DFT results

At the binary-encounter-Bethe (BEB) theory on Hartree-Fock orbitals with an ωB97M-V threshold level, gaseous AlMe(OMe)2 (name: dimethoxo(methyl)aluminium) (remark: not checked against measurements) shows a peak value of the total electron ionisation cross-section Q_ion of 14.4 Å² and an electron energy at the ionization cross section maximum of 79 eV. According to ωB97X-D3(BJ), gaseous IrOF2⁻ (triplet, anion of: difluorooxoiridium) has a Hirshfeld partial charge on iridium of 0.12 e, a Hirshfeld partial charge on oxygen of -0.41 e, a per-atom F Hirshfeld charge of -0.36 e, a Hirshfeld ρ_s(Ir) of 1.40, a Hirshfeld ρ_s(O) of 0.39 and a Hirshfeld spin population on each F atom of 0.10. According to rev-vdW-DF2//r2SCAN+rVV10, the etch step *ReCl2 + *Cl → ReCl3(g) (the Re is an adatom, and takes Cl from the terrace) on Re(0001) with a terrace Cl density of 1.0 per nm² (surface area of 1.05 nm² per cell) (remark: not checked against measurements; a higher saddle may lie on the way; the open-shell product is less sure) has a max_(i<j) (E_j − E_i) along the reaction path, including desorption of 6.44 eV. According to r2SCAN with semicore states, a Ga atom (bonded to 4 O at 1.80 to 1.93 Å) in amorphous In-Ga-Zn oxide (In:Ga:Zn = 3:2:1) (defect-free, quenched sample 1) (remark: such values missed their lab check; a learned potential made the glass) has a C_Q(⁷¹Ga) of 28.7 MHz. According to HISS, a vacant Ga site in beta-Ga2O3 (gallium site having 4 oxygen neighbours, mean distance 1.84 Å, excess of spin-up over spin-down worth 2 μB at charge +1 and 1 μB at charge 0) (remark: the same atoms are lower as another defect; one charge is never the lowest (negative U); this method missed its lab check) has a charge-state transition level (+1/0) referenced to the VBM of 2.38 eV and a donor ionization energy (+1/0) of 3.01 eV. According to r2SCAN meta-GGA, the 13 O atoms (those within 4 Å of the defect) at an O vacancy (charge 0; the missing O was bonded to 2 In and 1 Zn; nearest metals Zn at 1.7 Å, In at 1.8 Å, In at 2.3 Å, Ga at 3.2 Å and Ga at 3.2 Å) in amorphous InGaZnO4 (cooled at 270 K/ps) (remark: not checked against measurements; a learned potential made the glass) has an average O 1s XPS binding-energy shift (initial-state approximation, referenced to the same atoms without the defect) of 0.01 eV. At the ωB97X-D3(BJ) level, gaseous MoCl3(NH2) (name: amidotrichloromolybdenum) shows a Hirshfeld-integrated spin density on the amide (NH2) ligand of 0.07. At the r2SCAN with HSE06 band edges level, a C interstitial defect in HfZrO4 (space group P-1, triclinic) (ordered alloy) (remark: a lower state may be missing; a charge may not be stable; the host's gap may be too narrow) shows a charge-state transition level (+2/+1) referenced to the VBM of 3.35 eV, a charge-state transition level (+2/+1) under the CBM of 2.03 eV, a charge-state transition level (+1/0) referenced to the VBM of 3.48 eV and a donor ionization energy (+1/0) of 1.90 eV. According to transition-state theory on r2SCAN+rVV10, H2 adsorbed on a full inhibitor layer of methanethiol (bound by MeSH → CH3S* + ½ H2; 6.1 per nm²) on bare Cu(111) (1.48 nm² cell) (remark: this method missed its lab check on layers' densities and losses) has a base-10 logarithm of the rate constant for desorption of the intact molecule in s⁻¹ at 350 °C of 13.0 and a base-10 logarithm of the rate constant for desorption of the intact molecule in s⁻¹ at 450 °C of 12.9. According to HSE06 at r2SCAN's lattice, a F–C defect pair (F(C)–C(Si)) in 4H-SiC (4H, q = +3, Cs symmetry) has an average C–C bond length over 3 bonds to the defect C of 1.519 Å and a mean F–Si distance (defect F to 2 Si neighbours) of 1.924 Å. At the scalar-relativistic r2SCAN level, the Cr + Sb system (two neutral atoms in free space) (lowest state found, V(r)/(Z_1Z_2e²/4πε_0r)) (remark: not checked against measurements) shows a screening function at an interatomic distance of 0.3 Å of 0.134, a screening function at an interatomic distance of 0.35 Å of 0.105, a screening function at an interatomic distance of 0.4 Å of 0.0844, a screening function at an interatomic distance of 0.45 Å of 0.0688, a screening function at an interatomic distance of 0.5 Å of 0.0563 and a screening function at an interatomic distance of 0.6 Å of 0.0366. At the harmonic transition-state theory on RPBE//rev-vdW-DF2 level, CH2C(O)O* → CH2* + CO2* on Ni(111) shows a log10 of the rate constant of the forward reaction in s⁻¹ at 200 °C of 8.2, a log10 of the rate constant of the forward reaction in s⁻¹ at 300 °C of 9.2, a log10 of the rate constant of the forward reaction in s⁻¹ at 400 °C of 9.8 and a log10 of the reverse rate constant in s⁻¹ at 300 °C, per site at unit coverages of 0.9. At the ωB97M-V//PBE0-D3(BJ) level, the gas-phase reaction W(NtBu)2(NEt2)2 → W(NtBu)2(NEt2) + NEt2 (remark: not checked against measurements) shows an enthalpy of bond dissociation at 298 K of 348.3 kJ mol⁻¹, a Gibbs energy change on reaction at 298 K and 1 bar of 285 kJ mol⁻¹, a Gibbs energy change on reaction at 500 K and 1 bar of 240 kJ mol⁻¹ and a Gibbs energy change on reaction at 700 K and 1 bar of 196 kJ mol⁻¹. At the HSE06 hybrid DFT level, nitrogen incorporated in place of oxygen in an amorphous In-Zn-O network (In-to-Zn ratio of 2 to 1) (on the site of a host O formerly bound to In (2.05 Å), In (2.10 Å), In (2.20 Å) and In (2.34 Å)) (remark: a learned potential made the glass; not checked against measurements, and a related check on crystals missed; one site in one model) shows a ΔE for filling V_O with ½N2 (q = 0 → -1, E_F = E_CBM, negative if favorable) of 2.31 eV and a ΔE for filling V_O with ½N2 (q = +2 → -1, E_F = E_CBM, negative if favorable) of 3.98 eV. According to r2SCAN meta-GGA, a Ga atom (bonded to 4 O; 3.52 Å from the defect) at an O vacancy (charge +2; the missing O was bonded to 3 Ga; nearest metals Ga at 2.0 Å, Ga at 2.1 Å, Ga at 2.2 Å, Ga at 2.9 Å and Ga at 3.5 Å) in amorphous In-Ga-Zn oxide (In:Ga:Zn = 1:4:1) (remark: not checked against measurements; a learned potential made the glass; includes a lasting rearrangement of the glass; without the cell's charged background, about 0.2 eV higher per unit of positive charge; with the core hole its sign may differ) has an initial-state Ga 1s core-level binding energy shift relative to the Ga average in the defect-free film of 0.76 eV and a Ga 1s BE shift (initial state only, same atom, defective minus pristine) of 0.24 eV. According to B2GP-PLYP-D3(BJ)//ωB97X-D3(BJ), the gas-phase ion-pair formation e⁻ + GaEtCl → GaEt⁺ + Cl⁻ + e⁻ (remark: not checked against measurements) has a thermodynamic threshold (T = 0 K) of 6.85 eV. According to HSE06 hybrid DFT, a Re interstitial defect in diamond cubic Si (charge -1, spin 1, about Td symmetry, nucleus: Si with 4 Si at 2.35 to 2.36 Å, 5.94 Å from the atom with the most spin, mean of 12 alike) (remark: sensitive to the k-mesh; the isotropic part lacks core polarization) has an isotropic hyperfine constant a(²⁹Si) of -7.89 MHz and an anisotropic ²⁹Si hyperfine constant b (A∥ = a + 2b) of -0.38 MHz. At the binary-encounter-Bethe (BEB) theory on Hartree-Fock orbitals with an ωB97M-V threshold level, gaseous Ti(NMe2)(OH)3 (name: (dimethylamido)trihydroxotitanium) (remark: not checked against measurements; Hartree-Fock's electronic state may differ from DFT's) shows a Maxwellian electron-impact ionization rate coefficient at T_e = 2 eV of 3.6e-16 m³/s, a Maxwellian electron-impact ionization rate coefficient at T_e = 3 eV of 2.6e-15 m³/s, a Maxwellian electron-impact ionization rate coefficient at T_e = 5 eV of 1.7e-14 m³/s and a Maxwellian electron-impact ionization rate coefficient at T_e = 10 eV of 9.6e-14 m³/s. At the r2SCAN-D4//ωB97X-D3(BJ) level, gaseous CoF(CO) (name: carbonylfluorocobalt) (remark: not checked against measurements; the double hybrid and the other functionals disagree) shows an EA_vert of 1.50 eV and a vertical electron detachment energy of the anion of 1.90 eV. According to HSE06 hybrid DFT, a Si vacancy near the heterointerface of Si0.5Ge0.5 coherently grown on Si(001) (0.7 Å into the Si from interface 1, at a site bonded to 1 Ge + 3 Si, Fermi level at the VBM of Si0.5Ge0.5, against Si) (remark: one site in one model; not checked against measurements) has an E_f (q = +2) of 4.55 eV and an E_f (q = +1) of 4.14 eV. At the optB88-vdW//rev-vdW-DF2 level, the reaction AlH(CH3)2Cl* → AlH(CH3)Cl* + CH3* on Al-terminated Al3Ta(110) (remark: this method puts whole depositions too far uphill) shows an energy change of the surface reaction, each species adsorbed on its own of -0.23 eV. According to r2SCAN meta-GGA, a Cu interstitial defect in monoclinic HfO2 (space group P21/c, monoclinic) (most stable geometry for each charge state) (remark: the supercell may bias an open shell's anisotropy; not checked against measurements) has an algebraically smallest eigenvalue of P_ij, the elastic dipole tensor, in the +2 charge state with E_F at the valence-band edge (positive if the crystal expands) of 1.9 eV, an elastic dipole P_mid (intermediate eigenvalue, positive for outward expansion of the crystal), charge +2, E_F = VBM of 9.6 eV and a maximum principal elastic dipole, charge +2, E_F − E_VBM = 0 (positive for expansion) of 13.4 eV. At the transition-state theory on rev-vdW-DF2//r2SCAN+rVV10 level, bis(ethylcyclopentadienyl)ruthenium adsorbed on a full inhibitor layer of aniline (bound by aniline → C6H6N* + ½ H2; 1.9 per nm²) on pristine Ru(0001) (A = 1.57 nm² per cell) (remark: not checked against measurements; with estimated vibrations) shows an Arrhenius desorption activation energy of the intact molecule at 250 °C of 0.75 eV, a base-10 logarithm of the rate constant for desorption of the intact molecule in s⁻¹ at 150 °C of 9.2, a base-10 logarithm of the rate constant for desorption of the intact molecule in s⁻¹ at 250 °C of 11.0 and a base-10 logarithm of the rate constant for desorption of the intact molecule in s⁻¹ at 350 °C of 12.1. At the r2SCAN meta-GGA level, Ti replacing Si at the (114)[1-10] STGB in C11b WSi2 (preferred segregation site, areal solute density 1/0.82 nm⁻²) shows a shortest Ti-Si distance from the solute of 2.32 Å, a shortest Ti-W distance from the solute of 2.61 Å, a Bader charge of the titanium solute of 1.18 e and a Voronoi cell volume of the Ti solute of 14.4 Å^3. At the r2SCAN meta-GGA level, an O atom (bonded to 1 In and 2 Ga; 3.35 Å from the defect) at interstitial H (charge +1; as a hydroxyl; nearest metals In at 2.7 Å, In at 2.7 Å, In at 2.7 Å, Ga at 3.0 Å and In at 3.3 Å) in amorphous In-Ga oxide (In:Ga = 1:1) (remark: such values missed their lab check; a learned potential made the glass) shows a C_Q (e²qQ/h) of ¹⁷O of 4.71 MHz and an EFG tensor asymmetry of 0.50. According to transition-state theory on r2SCAN+rVV10, H2 adsorbed on amorphous Ta2O5 with 4.7 OH per nm² plus the O-MoF5* groups left by O-H* + MoF6 → O-MoF5* + HF (A = 1.27 nm² per cell) (remark: not checked against measurements; one patch of a glass that a learned potential made; the precursor's own reaction is doubtful; the slab has a lower form) has a log10 of the attempt frequency for molecular desorption in s⁻¹ at 250 °C of 12.8, a base-10 logarithm of the rate constant for desorption of the intact molecule in s⁻¹ at 150 °C of 12.9, a base-10 logarithm of the rate constant for desorption of the intact molecule in s⁻¹ at 250 °C of 12.9, a base-10 logarithm of the rate constant for desorption of the intact molecule in s⁻¹ at 350 °C of 12.9 and a base-10 logarithm of the rate constant for desorption of the intact molecule in s⁻¹ at 450 °C of 12.9. According to DD-RSH-CAM, Mo incorporated on the Li sublattice in ferroelectric LiNbO3 (space group R3c, rhombohedral) (remark: less sure for a partly filled d or f shell) has a charge-state transition level (+3/+2) referenced to the VBM of 3.75 eV and a charge-state transition level (+3/+2) under the CBM of 2.55 eV. At the harmonic transition-state theory on RPBE//rev-vdW-DF2 level, the reaction Co(CH3C(O)CHC(CH2)O)(acac)* → Co(acac)* + CH3C(O)CHC(CH2)O* on Si-terminated CoSi2(111) (acac: acetylacetonate) (remark: the barrier may be too low, as DFT didn't follow the whole path; the barrier may be far too high, as the path may not begin at the reactant's lowest pose) shows a log10 of the rate constant of the forward reaction in s⁻¹ at 200 °C of 13.0, a log10 of the rate constant of the forward reaction in s⁻¹ at 300 °C of 13.1, a log10 of the rate constant of the forward reaction in s⁻¹ at 400 °C of 13.1 and a log10 of the reverse rate constant in s⁻¹ at 300 °C, per site at unit coverages of 5.5. At the r2SCAN meta-GGA level, Ir interstitial in a-Al2O3 (charge state 0, averaged over cells) (remark: a learned potential made the glass) shows a QTAIM charge of Ir at the transition state of migration of -0.42 e, a total magnetization at the diffusion saddle point of 1 Bohr magnetons, a nearest-neighbour distance of Ir at the migration saddle point of 1.97 Å and a distortion energy of the amorphous matrix at the saddle point for migration of 3.68 eV. At the r2SCAN meta-GGA level, the non-dissociated 60° dislocation in CdTe (space group F-43m, cubic) (Burgers vector 1/2⟨110⟩, line along ⟨110⟩, glide plane (111), core structure: glide set, with a 5/7 ring and a single period, dipole array with cores 22 Å apart) (remark: not checked against measurements) shows a lower end of the bond-angle range at the Cd core of 91 °, a largest bond angle in the Cd core of 150 °, a (ΔV/V_bulk)_min of the atomic Voronoi cells at the Cd core of -5.3 % and an upper limit of the per-atom Voronoi volume change with respect to the perfect crystal, Cd core of 13.1 %. At the transition-state theory on rev-vdW-DF2//r2SCAN+rVV10 level, the ligand transfer F* + SiCl4 → Cl* + SiFCl3, which hands Cl to a top La atom (originally bonded to 9 F; already with 2 Cl in place of as many F) on LaF3 (0001) (surface area of 1.33 nm² per cell) (remark: r2SCAN+rVV10 missed its lab check on barriers; a higher saddle may lie on the way; other bonds change too) shows a log10(rate/s⁻¹) per free site, from the gas at 1 Torr and 150 °C of -2.3, a log10(rate/s⁻¹) per free site, from the gas at 1 Torr and 250 °C of -1.7, a log10(rate/s⁻¹) per free site, from the gas at 1 Torr and 350 °C of -1.2, a base-10 logarithm of the forward rate constant in s⁻¹ at 150 °C, with the adsorbed state as the initial state of 3.5, a base-10 logarithm of the forward rate constant in s⁻¹ at 250 °C, with the adsorbed state as the initial state of 5.1 and a base-10 logarithm of the forward rate constant in s⁻¹ at 350 °C, with the adsorbed state as the initial state of 6.2. According to transition-state theory on optB88-vdW//r2SCAN+rVV10 (no better than guessing on published processes), the initial uptake of methoxo(methyl)bis(methylcyclopentadienyl)hafnium after the inhibitor butanethiol (100 Pa; a layer with a one-molecule gap in each cell wherever it stays) on bare Cu(111) versus amorphous SiO2 with 4.1 OH per nm² (precursor at 10 Pa) (remark: r2SCAN+rVV10 missed its lab check on sticking probabilities; first steps on ideal surfaces, not a film's selectivity; one patch of a glass that a learned potential made; the limits are for a further step that takes 1 s or no time; the reference surface relaxed to a lower form; the slab has a lower form; this approach missed its lab check on selectivity; uptake on Cu(111) is rough) has a minimum log10 ratio of the uptake rate on Cu(111) to that on SiO2 at 250 °C of -27.5 and an upper estimate of log10 of the uptake rate on Cu(111) relative to SiO2 at 250 °C of -25.7.